Calculated properties

Task: estimate the r2SCAN+rVV10 result for the reaction Si-O + CH3OH → Si-OCH3 + H-O of one molecule with one Si-O bond in organosilicate glass (SiCOH) with CH2 as a quarter of its bridges (modelled as Si32C16O48H32) (at one 1.63 Å bond picked for a low transition state, with the attacked Si bonded to 4 O, and the leaving O to 2 Si at an angle of 134° to the bond) (remark: this method missed its lab check on reaction energies; the glass is a bond-switching model).
Answer: change in Gibbs free energy on reaction at 1 bar per gaseous species and 25 °C 0.44 eV, change in Gibbs free energy on reaction at 1 bar per gaseous species and 400 °C 1.06 eV and change in Gibbs free energy on reaction at 1 bar per gaseous species and 900 °C 1.85 eV

Q: What does r2SCAN+rVV10 give for the reaction Si-O + CH3OH → Si-OCH3 + H-O of one molecule with one Si-O bond in HfSiO4 (amorphous) (scission of one typical 1.66 Å bond, first shell of attacked Si: 4 O, of departing O: 1 Si + 2 Hf, O-centered angles involving this bond 100° and 101°) (remark: this method missed its lab check on reaction energies; a learned potential made the glass; other bonds change too; the search is unsure in glasses with a metal)?
A: The change in Gibbs free energy on reaction at 1 bar per gaseous species and 25 °C is 1.37 eV, the change in Gibbs free energy on reaction at 1 bar per gaseous species and 400 °C is 2.08 eV and the change in Gibbs free energy on reaction at 1 bar per gaseous species and 900 °C is 2.97 eV.

Q: What does r2SCAN+rVV10 give for the reaction Si-C + CH3OH → Si-OCH3 + H-C of one molecule with one Si-C bond in amorphous silicon oxycarbide with 9% C and no H (modelled as Si42C10O64) (at one 1.93 Å bond picked as typical, with the attacked Si bonded to 2 O and 2 C, and the leaving C to 4 Si at angles of 109°, 113° and 117° to the bond) (remark: this method missed its lab check on reaction energies; the glass is a bond-switching model; other bonds change too)?
A: The change in Gibbs free energy on reaction at 1 bar per gaseous species and 25 °C is 0.23 eV, the change in Gibbs free energy on reaction at 1 bar per gaseous species and 400 °C is 1.00 eV and the change in Gibbs free energy on reaction at 1 bar per gaseous species and 900 °C is 1.98 eV.

Task: estimate the r2SCAN+rVV10 result for the reaction Ge-Ge + HF → Ge-F + H-Ge of one molecule with one Ge-Ge bond in amorphous GeSe (at one 2.5 Å bond picked for a low product, with the attacked Ge bonded to 3 Se and 1 Ge, and the leaving Ge to 4 Ge at angles of 82°, 107° and 112° to the bond) (remark: this method missed its lab check on reaction energies; a learned potential made the glass).
Answer: change in Gibbs free energy on reaction at 1 bar per gaseous species and 25 °C 0.19 eV, change in Gibbs free energy on reaction at 1 bar per gaseous species and 400 °C 0.75 eV and change in Gibbs free energy on reaction at 1 bar per gaseous species and 900 °C 1.45 eV

Q: What does r2SCAN+rVV10 give for the reaction Al-O + HCl → Al-Cl + H-O of one molecule with one Al-O bond in Al2SiO5 (amorphous) (scission of a representative 1.91 Å bond, with 6 O around the attacked aluminum and 3 Al around the leaving oxygen, whose other bonds lie 95° and 164° from it) (remark: this method missed its lab check on reaction energies; a learned potential made the glass; other bonds change too; the search is unsure in glasses with a metal; the molecule falls apart with no barrier)?
A: The change in Gibbs free energy on reaction at 1 bar per gaseous species and 25 °C is 1.53 eV, the change in Gibbs free energy on reaction at 1 bar per gaseous species and 400 °C is 2.16 eV and the change in Gibbs free energy on reaction at 1 bar per gaseous species and 900 °C is 2.98 eV.

Q: What does r2SCAN+rVV10 give for the reaction Se-Se + HCl → Se-Cl + H-Se of one molecule with one Se-Se bond in amorphous As2Se3 (at one 2.33 Å bond picked as typical, with the attacked Se bonded to 1 Se and 1 As, and the leaving Se to 1 Se and 1 As at an angle of 108° to the bond) (remark: this method missed its lab check on reaction energies; a learned potential made the glass; includes a settling of the glass itself)?
A: The change in Gibbs free energy on reaction at 1 bar per gaseous species and 25 °C is 0.68 eV, the change in Gibbs free energy on reaction at 1 bar per gaseous species and 400 °C is 1.22 eV and the change in Gibbs free energy on reaction at 1 bar per gaseous species and 900 °C is 1.90 eV.